Simulation summary

harmonic transition-state theory on r2SCAN+rVV10//rev-vdW-DF2 gives CH2CCHC* → CHCCHC* + H* on Ru(0001) (remark: the same calculation in rev-vdW-DF2 missed its lab check on barriers) a log10 k_fwd (s⁻¹) at 200 °C of 10.1, a log10 k_fwd (s⁻¹) at 300 °C of 10.7, a log10 k_fwd (s⁻¹) at 400 °C of 11.1 and a log10 kb (s⁻¹ per site, unit coverages) at 300 °C of 6.4. harmonic transition-state theory on r2SCAN+rVV10//rev-vdW-DF2 predicts that NHNH* → NHN* + H* on Mo(321) (remark: the same calculation in rev-vdW-DF2 missed its lab check on barriers) has a log10 k_fwd (s⁻¹) at 200 °C of 2.8, a log10 k_fwd (s⁻¹) at 300 °C of 4.7, a log10 k_fwd (s⁻¹) at 400 °C of 6.0, a log10 kb (s⁻¹ per site, unit coverages) at 300 °C of -0.9 and a log10 of the reactive sticking coefficient at 300 °C of 0.0.